Computed values

* CoSi₂(111) (bare, Si-Co-Si termination), I atom (in I3Ti; bonded to Ti) of reacted TiI4 (split into I3Ti (on Co and Si) and I (on Co and Si)), 0.91 nm⁻² coverage: r2SCAN+rVV10 (remark: other products may be lower) d(I–Ti) 2.63 Å, vertical position with respect to the top non-H surface atom prior to adsorption 3.4 Å
* hydroxylated anatase TiO2(001), with 4.7 terminal OH per nm², I atom (bonded to Ti of the surface) of reacted SiH2I2 (split into H2ISi (on O) and I (on Ti)), coverage 0.78 per nm²: r2SCAN+rVV10 (remark: the real surface's full reconstruction is left out; other products may be lower) bond length between adsorbate I and surface Ti 2.70 Å, vertical position with respect to the top non-H surface atom prior to adsorption 1.2 Å